At the r2SCAN+rVV10 level, a surface O atom (bonded to H and Hf, and to Sn of the adsorbate; 0.1 Å above the adsorbate-free surface's top heavy atom) beside intact adsorbed Sn(NMe2)4 on hydroxylated monoclinic HfO2(-111), with 2.3 terminal OH and 2.3 bridging OH per nm² (coverage 0.76 per nm²) (remark: at best metastable, as a reacted form is lower) shows an O-H bond distance of 0.96 Å, an O-Hf bond distance of 2.11 Å and a d(O–Sn_ads) of 2.36 Å.